Computed values

1. zircon-type hafnium(IV) silicate, In_Si: r²SCAN (remark: this charge state isn't settled) nearest-neighbor In-O distance (charge state +3) 1.96 Å, In off-site displacement, q = +3 1.65 Å, nearest-neighbor In-O distance (charge state +2) 1.92 Å, In off-site displacement, q = +2 1.38 Å, nearest-neighbor In-O distance (charge state 0) 1.96 Å, In off-site displacement, q = 0 0.29 Å
2. acid-assisted Si–Cl hydrolysis of Si(OH)3-Cl in water (acid: H3O⁺), associative pathway, 3 additional explicit waters, etchant concentration 1 mol/L: PBE0-D3(BJ)/SMD//B3LYP-D4 (remark: this method missed its lab check; probably too high, as the hydronium must stay beside the bond) overall free-energy barrier ΔG‡ (25 °C, largest climb from the reactants or any earlier minimum) 67.0 kJ mol⁻¹, log10(k_Eyring/s⁻¹) per bond at 25 °C with 1 mol/L etchant 1.0
3. amorphous InGaO_x (In/Ga = 1/1), O atom (neighbours Ga at 1.96 Å (which has 5 O), In at 2.10 Å (6 O), In at 2.27 Å (5 O), In at 2.37 Å (4 O); 2.84 Å from the defect) at an O vacancy (charge +1; the missing O was bonded to 2 In and 1 Ga; nearest metals In at 2.0 Å, Ga at 3.1 Å, In at 3.1 Å, Ga at 3.2 Å and Ga at 3.2 Å): r²SCAN (remark: a learned potential made the glass; this form is never the stable one in HSE06) s-orbital spin population in the atom's PAW sphere 0.008 electrons, p-electron spin moment of the atom within its PAW sphere 0.047 electrons
4. the aqueous cleavage of the Si-O bond of Si(OSiH3)2(OH)-OSiH3 (a cluster model of SiO2) by OH⁻, 3 further explicit waters, etchant at 1 mol/L, associative path: ωB97M-V/SMD//B3LYP-D4 (remark: this method missed its lab check) ΔGRC relative to isolated reactants (T = 25 °C) -24.0 kJ mol⁻¹, ΔG‡(TS1) relative to separated reactants (Si–O formation + 2 H transfers, 25 °C) 47.8 kJ mol⁻¹, free energy ΔG of the reaction intermediate referenced to infinitely separated reactants (adduct, 25 °C) -4.4 kJ mol⁻¹, Gibbs energy of the Si–O cleavage transition state (TS2) at 25 °C measured from the reactants at infinite separation 25.4 kJ mol⁻¹, ΔG of the product complex vs. separated reactants (25 °C) -13.0 kJ mol⁻¹
5. 4H-carborundum, Be_C, lowest-energy configuration for each charge state: HSE (remark: the same atoms are lower as another defect; the spin is unsure; not checked against measurements) (-/0) CTL above the VBM 1.73 eV, pressure derivative of the (0/-1) level position above the valence-band maximum 4 meV/GPa, rate of change with pressure of EC − ET for the (0/-1) level -1 meV/GPa; vs expt.: SiC (phase not stated): defect level above the valence band 0.42 eV (8e+16 carriers per cm³, for Be, 100 to 400 K, acceptor, electrical measurements)
6. Al(CH3CH(CH2)CH3)3F on Al-terminated γ-TiAl(110): rev-vdW-DF2 closest C(ads)–Al(surf) contact 2.55 Å, closest F(ads)–Al(surf) contact 1.83 Å, longest aluminum-carbon bond length in the adsorbate 2.05 Å, max. C-C bond length (adsorbate) 1.54 Å, d(Al–F) in the adsorbate 1.88 Å
7. elemental silicon, Au_i, total magnetization (μB): 0 for q = +1, 1 for q = 0: HISS (remark: one charge is never the lowest (negative U); such values missed their lab check) lattice relaxation energy in charge state +1, starting from the relaxed structure of charge state 0 0.16 eV
8. gas-phase dissociative ionization e⁻ + Nb(vinyl)F4 → NbF4 + C2H3⁺ + 2 e⁻: ωB97M-V//ωB97X-D3(BJ) (remark: not checked against measurements) thermochemical threshold at 0 K 11.12 eV
9. F in place of one Si atom 5.4 Å below the Sc-terminated ScSi(010) surface, axes c < a < b, F relaxes off the site: RPBE on rescaled rev-vdW-DF2 geometries (remark: the same calculation in rev-vdW-DF2 missed its lab check on pure metals) reaction energy for substituting F for Si, consuming HF(g) and yielding ½ H2(g) and Si(s) 0.58 eV
10. gaseous Mo(O)Me⁻, triplet, anion of: methyloxomolybdenum: PBE0-D3(BJ)//ωB97X-D3(BJ) (remark: a ground state's spin is unsure) quintet-state electronic energy with respect to the triplet state -0.11 eV
11. monoclinic hafnium dioxide [P21/c, monoclinic], As_Hf, 1E20 defects/cc, defect charge -1, free-carrier scattering off: PBEsol (partly with r2SCAN force constants) + T-matrix and Boltzmann transport (remark: the same calculation in r2SCAN missed its lab check on dopants that give free carriers; the defect's scattering is probably a little low; the host's anharmonic force constants fit less well than usual) average rate of phonon scattering by defects at 1.5 THz 1.3 ns⁻¹, average rate of phonon scattering by defects at 2 THz 4.5 ns⁻¹, average rate of phonon scattering by defects at 3 THz 22 ns⁻¹, average rate of phonon scattering by defects at 4 THz 48 ns⁻¹, average rate of phonon scattering by defects at 6 THz 52 ns⁻¹, average rate of phonon scattering by defects at 8 THz 88 ns⁻¹
12. fluorinated monoclinic ZrO2(001), with 7.5 bridging F per nm², etch step *ZrF2 + HF(g) → *ZrF2-F + H (on 1 O) (HF splitting its H-F bond), 1.07 nm² surface cell: r2SCAN+rVV10 zero-point energy correction to the reaction energy, from separated reactants to product 0.10 eV
13. B–Br bond cleavage in adsorbed BBr on W(110), leaving B* and Br*: RPBE//rev-vdW-DF2 (remark: not checked against measurements) reaction energy for separately adsorbed reactants and products -0.52 eV
14. zinc-blende Si0.5Ge0.5, H_i–Sn_Ge complex, an ordered alloy, charge -1, C3v symmetry, atom: the defect's H, with 1 Si as neighbours: r²SCAN (remark: the cell may be too small) single-atom spring constant k_max along the stiffest direction with all other atoms clamped 7.83 eV/Å², middle eigenvalue of the on-site force-constant matrix with all other atoms held fixed 2.31 eV/Å², lowest eigenvalue of the single-atom Hessian (all other atoms frozen) 2.28 eV/Å², H − D isotopic difference in harmonic zero-point vibrational energy (ZPVE) 54 meV
15. amorphous InGaZnO4 of low density (5.24 g/cm³), Zn atom (bonded to 3 O and 1 H; to 4 O without the defect; 2.02 Å from the defect) at an O vacancy holding two H (charge +2; as one H on metal and a hydroxyl; the missing O was bonded to 2 Ga and 1 Zn; nearest metals Ga at 1.8 Å, Zn at 2.0 Å, Ga at 2.7 Å, Zn at 3.1 Å and Zn at 3.6 Å): r²SCAN (remark: such values missed their lab check; a learned potential made the glass) electric quadrupole interaction constant C_Q(⁶⁷Zn) 39.8 MHz, EFG asymmetry parameter η 0.48
16. substitutional chlorine impurity (Cl_O) in amorphous In-Ga-Zn-O of composition In:Ga:Zn = 4:2:3, in place of an O atom that was bonded to two Ga (1.89, 1.92 Å) and two In (2.29, 2.30 Å): HISS (remark: a learned potential made the glass; not checked against measurements; one site in one model) reaction energy for filling the oxygen vacancy with ½Cl2 (charge state 0 → +1, Fermi level at the CBM, negative if favorable) -1.86 eV, reaction energy for filling the oxygen vacancy with ½Cl2 (charge state +2 → +1, Fermi level at the CBM, negative if favorable) -1.27 eV